DFT results

Q: What does rev-vdW-DF2 give for a 4-atom Au cluster on monolayer 1T-PtSe2 (lowest form found, unreacted with the surface) (remark: the same calculation in r2SCAN+rVV10 missed its lab check)?
A: The average adatom–adatom binding energy per atom of the cluster, isolated-adatom reference (positive = attractive) is 0.71 eV, the E_(N−1) + E1 − EN (adsorbed clusters and isolated adatom) is 0.99 eV, the ΔE per atom relative to bulk metal is 1.19 eV, the Eb/n relative to isolated gas-phase atoms (positive = bound) is 2.18 eV and the splitting energy into 2-atom + 2-atom adsorbed clusters is 1.24 eV.

Task: estimate the PBEsol on r2SCAN geometries result for the point defect Bi_{N} in TiN (Fm-3m, no. 225) (rich limits set by the pure elements or spontaneous vacancies, ignoring other compounds) (remark: not checked against measurements).
Answer: solution energy of Bi under Ti-rich conditions, relative to bulk Bi 10.03 eV and solution energy of Bi under N-rich conditions, relative to bulk Bi 12.57 eV

Q: What does rev-vdW-DF2 give for an ordered monolayer of the carboxylic acid C7H5F9O2 (R-COOH → RCOO* + H*, R = 1H,1H,2H,2H-perfluorohexyl, H* on a surface anion) on bare anatase TiO2(101) (2.58 molecules per nm², 1 per cell)?
A: The number of gauche defects in the chains is 0 per cell, the average number of bonds formed with the substrate is 2 per molecule and the mean O_ads–Ti_surf bond length is 2.06 Å.

Q: What does r2SCAN+rVV10 give for the band of the N-H stretch of NH bonded to Al and Hf (one mode per cell) at the reacting site after the step N-H* + N-Hf(NH2)3* → (N)2Hf(NH2)2* + NH3 (earlier: HfCl4 binds at N-H and loses Cl as HCl, then NH3 replaces the grafted group's Cl with NH2, releasing HCl (three times)) on saturated AlN(10-10) with one Al–NH2 bond per topmost Al and one N–H bond per topmost N (0.9 nm² cell) (remark: not checked against measurements; the product may have lower forms)?
A: The integrated IR absorption intensity per cell, polarised along the surface normal is 0.2 km/mol.

Q: What does rev-vdW-DF2 give for Ru(chd)(CO)3* → Ru(cyclo[CH2CHCHCHCHCH])(CO)3* + H* on Ru(10-15) with 5.9 CO nm⁻² preadsorbed (1.69 nm² cell, chd: 1,3-cyclohexadiene) (remark: the barrier may be far too high, as the path may not begin at the reactant's lowest pose)?
A: The transition-state C–H bond length for the bond being broken is 1.64 Å, the magnitude of the imaginary frequency at the transition state in the rigid-slab approximation is 593 cm^-1, the net QTAIM charge on the adsorbate in the transition state is -1.07 e and the zero-point energy correction to the forward activation energy is -0.25 eV.

Q: What does rev-vdW-DF2//r2SCAN+rVV10 give for the reaction HCl(g) → Cl(surface) + 1/2 H2(g) on Co(0001) + 9.5 Cl/nm² (adsorbed on the bare surface) (0.63 nm² cell) (remark: r2SCAN+rVV10 missed its lab check)?
A: The integral reaction energy at this coverage, averaged from zero coverage is -1.08 eV.

Task: estimate the DD-r2SCAN result for the H_{i}–Mg_{Ga} center in GaAs (in its lowest form at each charge) (remark: the pair may not be bound).
Answer: minimum eigenvalue of the elastic dipole tensor P(q = -2), electron chemical potential at the VBM (positive for a defect that expands the host) 2.0 eV, intermediate principal component of the defect elastic dipole in charge state -2, Fermi energy at the valence-band maximum, positive for a defect that expands the host 6.1 eV and largest principal value of the elastic dipole tensor in charge state -2 with the Fermi level at the VBM (positive for lattice expansion) 6.4 eV

Q: What does PBEsol on HSE06 geometries give for the point defect Re_{Si} in beta-Si3N4 (charge 0, spin 1/2, about Cs symmetry, nucleus: Si with 4 N at 1.72 to 1.74 Å, 3.31 Å from the atom with the most spin, mean of 2 alike)?
A: The ∫(ρ↑ − ρ↓) dV over the atom's Voronoi cell is 0.009 electrons.

Q: What does PBEsol on HSE06 geometries give for the F_{i}–S_{O} center in monoclinic HfO2 (charge 0, spin 1/2, on the O site with 3 Hf at a mean 2.08 Å, about C1 symmetry, nucleus: F with 3 Hf at 2.24 to 2.52 Å, 4 O at 2.38 to 2.55 Å and 1 S at 2.54 Å, part of the defect, 2.54 Å from the atom with the most spin) (remark: this charge is never the stable one; in a test radical the isotropic part was over 25% off the all-electron value)?
A: The ¹⁹F isotropic hfc constant is 19.8 MHz and the anisotropic hf coupling A_aniso of ¹⁹F (A∥ = A_iso + 2A_aniso) is 26.4 MHz.

Q: What does HSE06 on r2SCAN geometries give for a Zn atom (bonded to 4 O; 3.52 Å from the defect) at an O vacancy (charge 0; the missing O was bonded to 1 In and 2 Ga; nearest metals In at 1.6 Å, Ga at 1.7 Å, Ga at 2.2 Å, Zn at 3.4 Å and Zn at 3.5 Å) in amorphous multicomponent oxide with In, Ga and Zn cations in a mole ratio of 2:1:1 (remark: such values missed their lab check; a learned potential made the glass)?
A: The ⁶⁷Zn quadrupolar coupling constant C_Q is 24.8 MHz.

Task: estimate the rev-vdW-DF2 result for the band of the bend of OH bonded to Si (mixed with the Si-O stretch of OH bonded to Si; one mode per cell) at the reacting site after the step H2O(g) → OH* + H* (at the two atoms of one dimer (bare Si and bare Si)) on clean Si(001)-(2×1) surface (2.4 nm² cell) (remark: the product may have lower forms).
Answer: harm. freq. 773 cm^-1

Q: What does LAK on r2SCAN geometries give for an In atom (bonded to 6 O; to 5 O without the defect; 2.79 Å from the defect) at interstitial H (charge -1; as a hydroxyl; nearest metals Zn at 2.4 Å, In at 2.7 Å, In at 2.8 Å, In at 2.8 Å and Ga at 3.4 Å) in amorphous multicomponent oxide with In, Ga and Zn cations in a mole ratio of 4:2:3 (remark: such values missed their lab check, which had only other elements; a learned potential made the glass; it may ionize in a larger cell; metals trap two of the electrons, and in HSE06 such forms are almost never as stable as charge +1; includes a lasting rearrangement of the glass)?
A: The C_Q (e²qQ/h) of ¹¹⁵In is -279 MHz.

Q: What does r2SCAN-D4//ωB97X-D3(BJ) give for the homogeneous gas-phase protolytic reaction between RuCl3I and HI producing RuCl2I2 and HCl (remark: the same calculation in ωB97M-V missed its lab check on transition metals' reaction enthalpies; a ground state's spin is unsure)?
A: The enthalpy change from reactants to products at 298 K is -36.4 kJ/mol.

Task: estimate the GGA-PBEsol result for (Ca, W) co-doped monoclinic ZrO2 (P21/c) with 3.12% Ca and 3.12% W on the cation sites (stress-free, one quasi-random Zr30CaWO64 cell) (remark: not checked against measurements).
Answer: pseudocubic short-axis length 5.131 Å, pseudocubic lattice parameter bpc, with apc ≤ bpc ≤ cpc 5.213 Å and longest cell edge in the pseudocubic setting 5.291 Å

Q: What does r2SCAN with HSE06 band edges give for the point defect Gd_{Al} in Ga3AlP4 (P-43m, no. 215) (an ordered alloy, in the growth that favours it most, with chemical potentials relative to the elements of -3.63 eV for Gd and -1.43 eV for Al) (remark: not converged with the cell's size; the guest's 4f shell is frozen; not checked against measurements)?
A: The energy of formation for net charge +1 with the electron chemical potential at the VBM is 2.89 eV, the energy of formation for net charge 0 with the electron chemical potential at the VBM is 2.67 eV and the energy of defect formation with the Fermi level at the gap centre is 2.67 eV.

Q: What does rev-vdW-DF2 give for an antiparallel-stacked heterobilayer of MgBr2 atop GaSe with the stacking sequence AbbA BaC (sites lettered from the bottom, anions in capitals, strained to a common lattice) (remark: not checked against measurements)?
A: The potential step (top vacuum minus bottom vacuum) is 103.3 mV, the interlayer shear phonon frequency with the layers treated as rigid is 12.9 cm^-1 and the interlayer breathing mode frequency in the rigid-layer approximation is 27.8 cm^-1.

Q: What does GGA-PBEsol give for the band of the Si-H stretch of SiH2 bonded to N and O (the lower in wavenumber of 2 such; one mode per cell) at the reacting site before the step O-SiH2(NEt2)* + H2O → O-SiH2(OH)* + HNEt2 (earlier: SiH2(NEt2)2 binds at O-H and loses NEt2 as HNEt2) on amorphous InGaZnO4 with 6.9 OH per nm² (1.2 nm² cell) (remark: not checked against measurements; one small patch, and a learned potential made the glass; rough, from few k-points)?
A: The IR intensity per cell summed over both in-plane directions is 19 km/mol.

Q: What does rev-vdW-DF2 give for the reaction Al(CH3)2(Cp)* → Al(CH3)2* + (Cp)* on Al/Ru-terminated RuAl(110) (remark: this method puts whole depositions too far uphill; an adsorbate's ring lies on the surface, and has nearly left its metal)?
A: The energy change of the surface reaction, each species adsorbed on its own is -0.24 eV.

Q: What does RPBE//rev-vdW-DF2 give for HI(ads) → H(ads) + I(ads) on Rh(111) at 11.9 nm⁻² F precoverage (1.01 nm² cell) (remark: not checked against measurements; an adsorbed state may be short-lived)?
A: The energy change of the surface reaction, each species adsorbed on its own is -0.55 eV.

Q: What does TASK give for interstitial oxygen near the interface between amorphous ZrO2 and the underlying amorphous Al2O3 (4.4 Å into the amorphous ZrO2 from interface 2, bonded to 2 O + 1 Zr at charge +2, bonded to 3 Zr at charge -2) (remark: one site in one model; includes a wider rearrangement of the stack; the defect moves or rebonds away from this site; its depth differs with its charge; the same calculation in HSE06 missed its lab check)?
A: The effective correlation energy U (negative for negative-U behavior), charge state -1 is -0.18 eV.

Task: estimate the LAK on r2SCAN geometries result for an O atom (bonded to 3 In; 2.77 Å from the defect) at interstitial H (charge -1; as a hydroxyl; nearest metals In at 2.5 Å, In at 2.7 Å, In at 2.9 Å, In at 2.9 Å and In at 3.1 Å) in amorphous In2O3 (remark: such values missed their lab check; a learned potential made the glass; the structure isn't a minimum in HSE06; it may ionize in a larger cell; metals trap two of the electrons, and in HSE06 such forms are almost never as stable as charge +1).
Answer: ¹⁷O quadrupole coupling constant (C_Q) 5.01 MHz

Task: estimate the LAK on r2SCAN geometries result for an O atom (bonded to 1 In and 2 Ga at 1.83 to 2.23 Å) in amorphous multicomponent oxide with In, Ga and Zn cations in a mole ratio of 2:1:3 (defect-free, quenched sample 4) (remark: such values missed their lab check; a learned potential made the glass).
Answer: ¹⁷O quadrupole coupling constant (C_Q) 3.60 MHz

Q: What does r²SCAN give for an O atom (bonded to 2 In, 1 Ga and 1 Zn; 3.72 Å from the defect) at an O vacancy holding two H (charge +2; as one H on metal and a hydroxyl; the missing O was bonded to 3 In and 1 Zn; nearest metals In at 2.1 Å, In at 2.3 Å, Zn at 2.3 Å, In at 2.6 Å and Ga at 3.3 Å) in amorphous In-Ga-Zn oxide (In:Ga:Zn = 4:1:1) (remark: such values missed their lab check; a learned potential made the glass)?
A: The ¹⁷O quadrupole coupling constant (C_Q) is 1.92 MHz and the asymmetry ηQ of the quadrupole coupling tensor is 0.47.

Q: What does DD-PBE0 on HSE06 geometries give for Fe on Hf's site in HfSiO4 (I41/amd) (charge -2, spin 2, about D2d symmetry, nucleus: Fe with 8 O at 2.16 to 2.39 Å, part of the defect and with the most spin) (remark: transition-metal guests' couplings missed their lab check; the orbital term is left out, and may be large)?
A: The ⁵⁷Fe Fermi contact coupling is -23.2 MHz and the axial component T of the ⁵⁷Fe hyperfine tensor (A∥ = a_iso + 2T) is 5.80 MHz.

Q: What does HSE06 ΔSCF give for an Al atom (bonded to 3 O at 1.78 to 1.89 Å and 1 Hf at 3.10 Å; 1.4 Å from the defect's centre; at the interface) at an O vacancy (charge 0; 0.1 Å into the amorphous Al2O3 from the interface) in a stack of bilayer of a-HfO2 on top of a-Al2O3 (remark: atoms' shifts narrowly missed their lab check; one small model of the interface; a lower structure may be missing; the frozen core made Al's shifts 12% off in test molecules)?
A: The ΔEB(Al 2p) referenced to the average line position inside the a-Al2O3 layer without the defect is -1.39 eV.

Q: What does HSE give for Cu on Hf's site in HfZrO4 (Cmmm) (remark: this charge state isn't settled)?
A: The d_min(Cu–O), q = -3 is 2.16 Å and the distance of the Cu atom from the lattice site, charge -3 is 0.08 Å.

Q: What does ωB97M-V//ωB97X-D3(BJ) give for the homogeneous gas-phase protolytic reaction between WO2Cl2 and CH3SH producing WO2(CH3S)Cl and HCl (remark: this method missed its lab check on transition metals' reaction enthalpies)?
A: The enthalpy change from reactants to products at 298 K is 23.3 kJ/mol, the ΔG of reaction at 100 °C and 1 bar is 27.3 kJ/mol, the ΔG of reaction at 200 °C and 1 bar is 28.7 kJ/mol, the ΔG of reaction at 300 °C and 1 bar is 30.1 kJ/mol and the ΔG of reaction at 400 °C and 1 bar is 31.5 kJ/mol.

Q: What does r2SCAN+rVV10 give for a surface Mo atom (bonded to O and 10 Mo, and to C of the adsorbate; 1.1 Å below the adsorbate-free surface's top heavy atom; one of 2 alike) beside the adsorbed product of the step InMe3 → InMe2* + Me* on Mo(110)-(2×1) with 0.5 ML of O in threefold hollow sites (coverage 0.89 per nm²) (remark: the product may have lower forms)?
A: The Mo–O bond length is 2.07 Å, the Mo-Mo bond length (min) is 2.60 Å, the upper end of the Mo–Mo bond-length range is 3.21 Å and the Mo–C(ads) bond length is 2.65 Å.

Task: estimate the rev-vdW-DF2 result for the reaction SiHCl3* → SiCl3* + H* on Si-terminated IrSi(011) (axes b < a < c) precovered with 7.6 Si per nm² (1.57 nm² cell) (remark: this method missed its lab check on clean surfaces' barriers).
Answer: activation energy from the adsorbed reactant 0.20 eV, transition-state energy relative to the gas-phase reactant -0.25 eV and change in apparent activation energy relative to the clean surface, both measured from the gas phase 0.18 eV

Task: estimate the RPBE result for PtAl2 (Fm-3m, no. 225) (fluorite-type structure, in compression along [110], other stresses relaxed) (remark: not checked against measurements; in r2SCAN an instability sets in before the peak).
Answer: first-peak true compressive stress of the perfect crystal 3.44 GPa and engineering compressive strain at the ideal compressive strength 6.7 %

Task: estimate the r2SCAN ΔSCF on r2SCAN+rVV10 geometries result for an N atom (in C8H24N4Ta; bonded to 2 C and Ta, and to Ti of the surface; one of 2 alike) of reacted Ta(NMe2)5 (split into C8H24N4Ta (on Si and Ti) and C2H6N (on Ti)) on bare C54-TiSi2(001) (coverage 0.64 per nm²) (remark: not checked against measurements; the thin slab distorts; the surface is metastable, as it has a lower form; other products may be lower).
Answer: core-level N 1s binding-energy shift (relative to N bonded to 2 C and Ta in gaseous Ta(NMe2)5, a mean over 5 such atoms, after adding the adsorbate-free surface's work function) -0.86 eV, initial-state part of the N 1s shift (relative to N bonded to 2 C and Ta in gaseous Ta(NMe2)5, a mean over 5 such atoms, after adding the adsorbate-free surface's work function) 1.04 eV and final-state (screening) part of the N 1s shift (relative to N bonded to 2 C and Ta in gaseous Ta(NMe2)5, a mean over 5 such atoms, after adding the adsorbate-free surface's work function) -1.90 eV

Q: What does RPBE//rev-vdW-DF2 give for the reaction Si3H8* → SiH3SiH2SiH2* + H* on Si-terminated tetragonal MoSi2(112) precovered with 2.4 (CH3)3CN per nm² (1.65 nm² cell) (remark: the clean surface's cell may differ in width)?
A: The change in apparent activation energy relative to the clean surface, both measured from the gas phase is 0.93 eV.